Calculated properties

## MnNi5 (Cmmm), +2.25% shear strain between [100] and [010]
r²SCAN results
density of states within about 0.2 eV of the Fermi level: 0.669 states/eV per atom
spin polarisation near the Fermi level: -55.25 %
largest spin moment on one atom: 3.613 μB
energy relative to the unstrained cell: 2.531 meV/atom
shear stress: 3.242 GPa

## CaZnF5 (C2/c)
PBEsol results
density: 3.343 g/cm³
mean distance to the nearest neighbour: 1.953 Å
lattice constant a: 8.961 Å
lattice constant b: 6.357 Å
lattice constant c: 7.749 Å
β of the conventional cell: 115.5 °